ZnGa3As4 (I-42m) by r2SCAN meta-GGA => shear modulus G 29.6 GPa, Young's modulus 77.8 GPa, Poisson's ratio σ 0.31, crystal density 5.28 g cm⁻³, bulk modulus 69.6 GPa, universal anisotropic index 0.64
Ca2Pd4AuSb3 (P-4m2) by r2SCAN meta-GGA => distance between the nearest palladium and antimony atoms 2.54 Å, distance between the nearest palladium and gold atoms 2.69 Å, distance between the nearest calcium and palladium atoms 3.36 Å